Computed values

At the rev-vdW-DF2 level, the decomposition of surface-bound RuOF to surface-bound RuF and O on Ru(0001) with 5.9 coadsorbed N atoms per nm² (surface cell area 1.02 nm²) (remark: this method missed its lab check on clean surfaces' barriers) shows a barrier height from the adsorbed reactant to the transition state of 0.14 eV, an E_TS − E(separately adsorbed products) of 0.65 eV and an E_TS(covered) − E_TS(clean), both relative to the gas phase of 0.93 eV.